DFT results

When Nb diffusion along the Σ17 (530)[001] symmetric tilt grain boundary in bcc Mo is calculated with RPBE (remark: the same calculation in r2SCAN missed its lab check; may depend on the cell's width), the activation energy in the easiest direction minus the bulk's is -1.08 eV and the activation energy in the easiest direction minus the bulk's, plus the segregation energy is -1.25 eV.

When Ru diffusion along the coincidence interface of Cu(111) with β-Si₃N₄(0001) (9:1 coincidence cell, rotation angle 0°, Si₃N₄ strained by -0.3% and -0.3%) is calculated with RPBE (remark: the same calculation in r2SCAN missed its lab check; an idealized interface; may depend on the cell's width), the activation energy in the easiest direction minus the bulk's is -0.03 eV and the activation energy in the easiest direction minus the bulk's, plus the segregation energy is -0.41 eV.

When Si self-diffusion along the Σ3 (112)[1-10] symmetric tilt grain boundary in diamond-cubic Si (defect charge 0) is calculated with DD-PBE0 (remark: not checked against measurements; not relaxed in its magnetic state), the activation energy in the easiest direction minus the bulk's is -1.41 eV.